Simulation summary

zinc-blende SiC (3C, F-43m) with 3.7% Sb substitution on the Si sublattice (1.8×10²¹ dopants/cm³) (without spin-orbit coupling, periodic arrangement of neutral dopant atoms, undoped bulk r2SCAN cell dimensions) was studied in TASK on r2SCAN geometries (remark: not checked against measurements), where its band velocity at the Fermi surface normalized to the undoped band's (corrected for the dopant array's band folding) equals 1, its retained spectral weight (unfolded band, Fermi surface) equals 99 %, its fraction of the band's weight on antimony at the Fermi surface equals 9.1 % and its fraction of the band on the replaced host atom prior to doping, at the Fermi surface equals 2.6 %.

β-Ga2O3 (C2/m) with Sc on 4.17% of the Ga sites (1.6×10²¹ cm⁻³) (periodic array of neutral dopants, site beside 6 O, at the undoped r2SCAN lattice, site symmetry m, no spin-orbit coupling) was studied in DFT (r2SCAN) (remark: not checked against measurements), where its zone-folding-corrected conduction-band group velocity relative to the undoped band's, at the Fermi level that one electron per dopant would give equals 0.99, its unfolded conduction-band spectral weight at the Fermi level expected for one electron per dopant equals 97 %, its Sc character of the CB (at EF for 1 e⁻ per dopant) equals 0.6 % and its host CB weight on the substitution site before doping (at EF for one electron per dopant) equals 2.0 %.

Within DFT (r2SCAN), β-Ga2O3 (C2/m) with Ce on 4.17% of the Ga sites (1.6×10²¹ cm⁻³) (periodic array of neutral dopants, site beside 6 O, at the undoped r2SCAN lattice, site symmetry m, no spin-orbit coupling) (remark: not checked against measurements; dopant states pin the Fermi level, so the carrier count is an estimate) is found to have a band velocity relative to the undoped band's (corrected for the array's band folding, conduction band, at the level that 0.5 electrons per dopant would reach) of 0.99, a spectral weight kept by the unfolded band (conduction band, at the level that 0.5 electrons per dopant would reach) of 90 %, a share of the band on Ce (conduction band, at the level that 0.5 electrons per dopant would reach) of 2.4 % and a share of the band on the replaced atom before doping (conduction band, at the level that 0.5 electrons per dopant would reach) of 2.2 %.

R3m InGaZnO4 with 6.25% of the O atoms replaced by F (3.1×10²¹ cm⁻³) (crystal with Ga and Zn in separate layers, periodic array of neutral dopants, site beside 1 Ga and 3 Zn, at the undoped r2SCAN lattice, site symmetry 3m, no spin-orbit coupling) was studied in TASK on r2SCAN geometries (remark: not checked against measurements; another form is close in energy, and other methods may prefer it), where its band velocity at the Fermi surface normalized to the undoped band's (corrected for the dopant array's band folding) equals 1.01, its retained spectral weight (unfolded band, Fermi surface) equals 97 %, its fraction of the band's weight on fluorine at the Fermi surface equals 1.2 % and its fraction of the band on the replaced host atom prior to doping, at the Fermi surface equals 2.4 %.

Within HSE06 on r2SCAN geometries, P-4m2 Si3Ge doped with 1.5×10²¹ cm⁻³ In (12.5% of the Ge sites) (ordered-alloy model without spin-orbit coupling, periodic arrangement of neutral dopant atoms, undoped bulk r2SCAN cell dimensions) (remark: not checked against measurements; the mass is rough, as the band is strongly mixed) is found to have a band velocity at the Fermi surface normalized to the undoped band's (corrected for the dopant array's band folding) of 1.

2H-MoS2 (P63/mmc) with a substitutional Nb_Mo density of 7.7×10²⁰ cm⁻³ (4.17% of the Mo sublattice) (periodically doped bulk layered solid, neutral dopants, cell held at the pristine r2SCAN+rVV10 size and shape, no spin-orbit interaction) was studied in r2SCAN on r2SCAN+rVV10 geometries (remark: not checked against measurements), where its band velocity at the Fermi surface normalized to the undoped band's (corrected for the dopant array's band folding) equals 0.97, its retained spectral weight (unfolded band, Fermi surface) equals 89 %, its fraction of the band's weight on niobium at the Fermi surface equals 5.3 % and its fraction of the band on the replaced host atom prior to doping, at the Fermi surface equals 2.9 %.

Within TASK on r2SCAN geometries, In2O3 (Ia-3) doped with hydrogen to 9.5×10²⁰ cm⁻³ (2.08% of the oxygen sites) (without spin-orbit coupling, periodic arrangement of neutral dopant atoms, undoped bulk r2SCAN cell dimensions) (remark: not checked against measurements) is found to have a band velocity at the Fermi surface normalized to the undoped band's (corrected for the dopant array's band folding) of 0.89, a retained spectral weight (unfolded band, Fermi surface) of 91 %, a fraction of the band's weight on hydrogen at the Fermi surface of 0.8 % and a fraction of the band on the replaced host atom prior to doping, at the Fermi surface of 0.9 %.

zinc-blende SiC (3C, F-43m) with 6.25% Sn substitution on the C sublattice (3.0×10²¹ dopants/cm³) (without spin-orbit coupling, periodic arrangement of neutral dopant atoms, undoped bulk r2SCAN cell dimensions) was studied in LAK on r2SCAN geometries (remark: not checked against measurements), where its zone-folding-corrected conduction-band group velocity relative to the undoped band's, at the Fermi level that one electron per dopant would give equals 1.02, its unfolded conduction-band spectral weight at the Fermi level expected for one electron per dopant equals 73 %, its Sn character of the CB (at EF for 1 e⁻ per dopant) equals 9.3 % and its host CB weight on the substitution site before doping (at EF for one electron per dopant) equals 1.4 %.

Within DFT (r2SCAN), Sn-doped Ge (Fd-3m, 2.0×10²⁰ cm⁻³, 0.463 at.% substitutional Sn) (regularly spaced neutral dopants, constrained to the pristine r2SCAN cell, no SO coupling, CBM assigned to the L point) (remark: not checked against measurements) is found to have a zone-folding-corrected conduction-band group velocity relative to the undoped band's, at the Fermi level that one electron per dopant would give of 1, an unfolded conduction-band spectral weight at the Fermi level expected for one electron per dopant of 99 %, a Sn character of the CB (at EF for 1 e⁻ per dopant) of 0.3 % and a host CB weight on the substitution site before doping (at EF for one electron per dopant) of 0.5 %.

R3m InGaZnO4 with 25% of the Ga atoms replaced by Ge (3.1×10²¹ cm⁻³) (gallium and zinc occupying different crystal layers, neutral dopant superlattice, r2SCAN cell parameters of the undoped host, SOC excluded) was studied in TASK on r2SCAN geometries (remark: not checked against measurements), where its band velocity at the Fermi surface normalized to the undoped band's (corrected for the dopant array's band folding) equals 1.02, its retained spectral weight (unfolded band, Fermi surface) equals 91 %, its fraction of the band's weight on germanium at the Fermi surface equals 12 % and its fraction of the band on the replaced host atom prior to doping, at the Fermi surface equals 4.8 %.

B-doped Si (Fd-3m, 2.3×10²⁰ cm⁻³, 0.463 at.% substitutional B) (without spin-orbit coupling, periodic arrangement of neutral dopant atoms, undoped bulk r2SCAN cell dimensions) was studied in LAK on r2SCAN geometries (remark: not checked against measurements), where its band velocity at the Fermi surface normalized to the undoped band's (corrected for the dopant array's band folding) equals 0.99, its retained spectral weight (unfolded band, Fermi surface) equals 99 %, its fraction of the band's weight on boron at the Fermi surface equals 1.0 % and its fraction of the band on the replaced host atom prior to doping, at the Fermi surface equals 0.5 %.

β-Ga2O3 (C2/m) with substitutional Sb_Ga at a concentration of 3.2×10²¹ cm⁻³ (8.33% of Ga sites) (ordered array of neutral impurities, 6 nearest-neighbor O, pure host's r2SCAN lattice, local symmetry Cs, spin-orbit coupling neglected) was studied in TASK on r2SCAN geometries (remark: not checked against measurements), where its zone-folding-corrected conduction-band group velocity relative to the undoped band's, at the Fermi level that one electron per dopant would give equals 0.82, its unfolded conduction-band spectral weight at the Fermi level expected for one electron per dopant equals 66 %, its Sb character of the CB (at EF for 1 e⁻ per dopant) equals 11 % and its host CB weight on the substitution site before doping (at EF for one electron per dopant) equals 4.1 %.

4H-SiC (space group P6₃mc) in which P replaces 2.08% of the Si atoms (1.0×10²¹ cm⁻³) (periodic neutral impurity centers of 3m symmetry, pseudo-cubic site with a first shell of 4 C, pristine r2SCAN lattice vectors, non-SOC calculation) was studied in HSE06 on r2SCAN geometries (remark: not checked against measurements; another form is close in energy, and other methods may prefer it), where its band velocity at the Fermi surface normalized to the undoped band's (corrected for the dopant array's band folding) equals 0.98, its retained spectral weight (unfolded band, Fermi surface) equals 98 %, its fraction of the band's weight on phosphorus at the Fermi surface equals 3.7 % and its fraction of the band on the replaced host atom prior to doping, at the Fermi surface equals 1.3 %.

3C-SiC (F-43m) with N on 6.25% of the C sites (3.0×10²¹ cm⁻³) (periodic array of neutral dopants, at the undoped r2SCAN lattice, no spin-orbit coupling) was studied in HSE06 on r2SCAN geometries (remark: not checked against measurements), where its band velocity at the Fermi surface normalized to the undoped band's (corrected for the dopant array's band folding) equals 1.04, its retained spectral weight (unfolded band, Fermi surface) equals 95 %, its fraction of the band's weight on nitrogen at the Fermi surface equals 3.4 % and its fraction of the band on the replaced host atom prior to doping, at the Fermi surface equals 1.5 %.

Within DFT (r2SCAN), F-43m InP containing 3.1×10²⁰ cm⁻³ of O_P defects (1.56% of P sites) (periodic dopant array, charge state q = 0, cell fixed to the undoped r2SCAN+rVV10 lattice, no SOC) (remark: not checked against measurements; its carriers are neither clearly free nor bound) is found to have a zone-folding-corrected conduction-band group velocity relative to the undoped band's, at the Fermi level that one electron per dopant would give of 0.69, an unfolded conduction-band spectral weight at the Fermi level expected for one electron per dopant of 79 %, an O character of the CB (at EF for 1 e⁻ per dopant) of 1.5 % and a host CB weight on the substitution site before doping (at EF for one electron per dopant) of 0.6 %.

Si3Ge in the P-4m2 structure with 2.08% substitution of Si by Ga (7.5×10²⁰ cm⁻³) (ordered alloy, periodic array of neutral dopants, site beside 2 Si and 2 Ge, at the undoped r2SCAN lattice, site symmetry mm2, no spin-orbit coupling) was studied in HSE06 on r2SCAN geometries (remark: not checked against measurements; another form is close in energy, and other methods may prefer it), where its band velocity at the Fermi surface normalized to the undoped band's (corrected for the dopant array's band folding) equals 1.01, its retained spectral weight (unfolded band, Fermi surface) equals 91 %, its fraction of the band's weight on gallium at the Fermi surface equals 5.0 % and its fraction of the band on the replaced host atom prior to doping, at the Fermi surface equals 1.4 %.